Simulation summary

CaCu4Si3 (space group No. 123) by r2SCAN => interband ε2 (0.5 eV) 52, interband ε2 (0.75 eV) 41, interband ε2 (1 eV) 24, interband ε2 (1.25 eV) 15, interband ε2 (1.5 eV) 12, interband ε2 (2 eV) 6.1
MgCo2F6 (space group No. 146) by r2SCAN+U shifted to the HSE06 gap => onset of direct absorption at 1 per μm 5.58 eV, calculated onset above band gap 0.78 eV, onset of direct absorption at 10 per μm 7.30 eV, direct absorption at 589 nm 0.00 per μm, efficiency of an ideal solar cell 0.5 μm thick by direct absorption 0.0 %
Ni2IrSn4 (space group No. 12) by r2SCAN => energy of formation -0.20 eV per atom
Pt12Sn3Bi (space group No. 123) by r2SCAN => field gradient Vzz (Bi) 12.4 ×10²¹ V/m², field gradient's asymmetry (Bi) 0.00, quadrupole coupling size (Bi) 126 MHz, highest NQR line (Bi) 21.0 MHz
LaTiTa3O11 (space group No. 5) by r2SCAN => mean Bader charge (La) 2.25 e, mean Bader charge (Ti) 2.38 e, mean Bader charge (Ta) 3.05 e, mean Bader charge (O) -1.25 e
SrMgSb2 (space group No. 129) by r2SCAN+rVV10 => field gradient Vzz (Sr) 0.31 ×10²¹ V/m², field gradient's asymmetry (Sr) 0.00, quadrupole coupling size (Sr) 2.31 MHz, highest NQR line (Sr) 0.385 MHz, field gradient Vzz (Mg) 0.03 ×10²¹ V/m²
CsRbTcI6 (space group No. 149) by r2SCAN+rVV10 => mean electron mass 16.00 electron masses
CsLiLaCl5 (space group No. 15) by r2SCAN+rVV10 => mean Bader basin volume (Cs) 39.3 Å³, mean Bader basin volume (Li) 3.9 Å³, mean Bader basin volume (La) 20.7 Å³, mean Bader basin volume (Cl) 38.1 Å³
Rb3Li2NpCl9 (space group No. 164) by r2SCAN+rVV10 => energy above hull 19 meV/atom, cohesive energy 3.75 eV/atom, density 3.38 g/cm³, formation energy with spin-orbit coupling -2.253 eV/atom
Be4B (space group No. 129) by r2SCAN => colour CIELAB (L*) 69, colour CIELAB (a*) 11, colour CIELAB (b*) 5, colour CIELAB (C*) 12
VNiPt3 (space group No. 15) by r2SCAN => plasma frequency 2.56 eV, rms Fermi velocity 1.83 ×10⁵ m/s, resistivity times mean free path 15.8 ×10⁻¹⁶ Ω m², lowest plasma frequency 1.92 eV, highest plasma frequency 3.33 eV, resistivity times mean free path along best axis 10.6 ×10⁻¹⁶ Ω m²
Sc5TaRu6 (space group No. 65) by r2SCAN => unscreened plasma energy of free electrons 6.28 eV, least unscreened plasma energy over polarisations 6.21 eV, lowest plasmon 11.41 eV, sunlight absorbed by an opaque piece 44 %, daylight through a 10 nm film 25 %, width of hyperbolic range 0.00 eV
CaRuF6 (space group No. 148) by r2SCAN => effective density of valence states at 300 K 5.8e+20 per cm³, distance to the valence top of the other spin 0.73 eV
NaBa6 (space group P-1) by r2SCAN => net moment 0.10 μB per atom
CuTh2(PO4)3 (space group No. 15) by r2SCAN => elastic constant (C44) 40.3 GPa, elastic constant (C55) 26.9 GPa, elastic constant (C66) 35.0 GPa, elastic constant (C15) 17.7 GPa, elastic constant (C25) -3.0 GPa, elastic constant (C35) -15.1 GPa
Ag4GaTe5 (space group I4/m) by r2SCAN+rVV10 => energy of formation -0.08 eV per atom
Mg8Cu2Zn (space group No. 71) by r2SCAN => interband ε2 (3 eV) 6.0, interband ε2 (5 eV) 1.6
Y2Co2Al (space group No. 71) by r2SCAN => width of hyperbolic range 0.00 eV, mean interband ε2 from 800 to 2500 nm 30
Sc(SO4)(OH) (space group No. 15) by r2SCAN => energy above hull 0.0 meV/atom, cohesive energy 5.14 eV/atom, density 2.78 g/cm³
NaTlAc2Te4 (space group No. 10) by r2SCAN+rVV10 shifted to the HSE06 gap => refractive index at long wavelengths 2.65, electronic permittivity 7.04, refractive index at 589 nm 2.97, birefringence at long wavelengths 0.079, birefringence at 589 nm 0.130, onset of direct absorption at 1 per μm 2.56 eV
CoRhPd2As2 (space group No. 115) by r2SCAN => unscreened plasma energy of free electrons 2.90 eV, least unscreened plasma energy over polarisations 2.47 eV, lowest plasmon 17.63 eV, sunlight absorbed by an opaque piece 46 %, daylight through a 10 nm film 25 %, width of hyperbolic range 0.00 eV
Sc2HfCo9 (space group No. 166) by r2SCAN => net moment 0.99 μB per atom
Ni9AlSi2 (space group No. 123) by r2SCAN => colour CIELAB (L*) 86, colour CIELAB (a*) -1, colour CIELAB (b*) 3, colour CIELAB (C*) 3
(NH4)2S2O5 (space group Pnma) by r2SCAN+rVV10 => calculated band gap 3.98 eV
K2TiSeS2 (space group Cmcm) by r2SCAN => r2SCAN gap without the coupling 1.22 eV
Rh5In3 (space group No. 65) by r2SCAN => absorption of a small sphere in water (400 to 700 nm) 16 μm²/μm³, absorption of a small sphere in water (700 to 1350 nm) 4.6 μm²/μm³
V3WTe7Se (space group R3m) by r2SCAN+rVV10 => site moments (Se) -0.10 μB
Sc2IrPtIn4 (space group No. 38) by r2SCAN => states at the Fermi level 0.43 per eV per atom
Fe2CoPtN (space group No. 123) by r2SCAN => mean Bader charge (Fe) 0.95 e, mean Bader charge (Co) 0.62 e, mean Bader charge (Pt) -1.06 e, mean Bader charge (N) -1.46 e
SrGdAuTe3 (space group No. 63) by r2SCAN+rVV10 => quadrupole coupling size (Gd) 132 MHz, highest NQR line (Gd) 75.0 MHz
EuAgAs (space group P63/mmc) by HSE06 => calculated band gap 0.00 eV
BaCu4S3 (space group No. 62) by r2SCAN shifted to the HSE06 gap => refractive index at long wavelengths 2.79, electronic permittivity 7.76, refractive index at 589 nm 3.22, birefringence at long wavelengths 0.176, birefringence at 589 nm 0.323, onset of direct absorption at 1 per μm 2.10 eV